* diamond cubic Si (Fd-3m), Al on Si's site next to B on Si's site, in its lowest form at each charge: DD-r2SCAN (remark: the pair may not be bound) double acceptor level (-/2-) above Ev 0.47 eV, shift per unit pressure of the (-1/-2) defect level measured from the valence band edge, ET − EV -6 meV/GPa, rate of change with pressure of EC − ET for the (-1/-2) level -11 meV/GPa
* reaction Mo(CH2CHCH2)Cp(CO)2* → Mo(CH2CHCH)Cp(CO)2* + H* on Mo(110) precovered with 1.7 (Cp) per nm², A = 1.75 nm²: harmonic transition-state theory on rev-vdW-DF2 (remark: this method missed its lab check on clean surfaces' barriers; an adsorbed state may be short-lived; no saddle, as the path falls straight to the products; may be too fast, as any rise to the separated fragments isn't counted) log10(k1/s⁻¹), forward step, T = 200 °C 12.4, log10(k1/s⁻¹), forward step, T = 300 °C 12.6, log10(k1/s⁻¹), forward step, T = 400 °C 12.8
* Rh(CO)2⁺ + SiH3 dissociation channel of isolated Rh(SiH3)(CO)2⁺: ωB97M-V//ωB97X-D3(BJ) (remark: not checked against measurements; a ground state's spin is unsure) ΔE of dissociation at 0 K 2.85 eV
* In_B–V_N complex in free-standing monolayer h-BN: r2SCAN+rVV10 (remark: depends on the cell's size; not checked against measurements) complex binding energy (neutral pair from neutral constituents, energy cost of separating the pair) 5.06 eV